{"formula": "CdAs2 (cadmium diarsenide)", "sg": "I4_122", "xc": "DFT (r2SCAN)", "theoretical maximum gap around the Fermi energy [eV]": 0.628, "theoretical energy gap between occupied and unoccupied states [eV]": 0.628, "observed": "band gap 1.0 eV (tetragonal)"}
{"formula": "Ag2MnSnS4", "sg": "I-4", "case": "Ge_Sn center, 1 in 4", "xc": "GW (G0W0@r2SCAN)", "theoretical maximum gap around the Fermi energy [eV]": 1.522, "theoretical energy gap between occupied and unoccupied states [eV]": 1.522, "observed": "undoped Ag2MnSnS4 (monoclinic): band gap 2.0 eV"}
{"formula": "Cd5Zn2STe6", "sg": "P1", "xc": "hybrid DFT (HSE06)", "theoretical maximum gap around the Fermi energy [eV]": 1.566, "theoretical energy gap between occupied and unoccupied states [eV]": 1.566}
{"formula": "BaInCrF6", "sg": "P3m1", "xc": "DFT (r2SCAN)", "theoretical maximum gap around the Fermi energy [eV]": 2.966, "theoretical energy gap between occupied and unoccupied states [eV]": 2.966}
{"formula": "Ag2HgGeS4", "sg": "I-42m", "xc": "RS-DDH+SOC", "theoretical maximum gap around the Fermi energy [eV]": 1.111, "theoretical energy gap between occupied and unoccupied states [eV]": 1.111}
{"formula": "AgC4N3", "sg": "Ima2", "case": "Hf substituting for Ag, 1 in 4", "xc": "r2SCANh", "theoretical maximum gap around the Fermi energy [eV]": 1.850, "theoretical energy gap between occupied and unoccupied states [eV]": 0.777, "net magnetic moment of the simulation cell (spin only) [μB]": 1, "maximum local spin moment [μB]": 0.319}
{"formula": "Al6Ge5", "sg": "R-3c", "case": "Ag_Al center, 1 in 24", "xc": "DFT (r2SCAN)", "theoretical maximum gap around the Fermi energy [eV]": 0.449, "theoretical energy gap between occupied and unoccupied states [eV]": 0.000}
{"formula": "NaIn2GaF6", "sg": "Fm-3m", "case": "neutral Li_i center, 40-atom cell", "xc": "MGGAC", "theoretical maximum gap around the Fermi energy [eV]": 2.941, "theoretical energy gap between occupied and unoccupied states [eV]": 0.000}